Q: What does MS2 give for ordered Sn0.5Ge0.5 (P63mc) (6 GPa)?
A: The enthalpy relative to the Pmma structure is -22.89 meV/atom.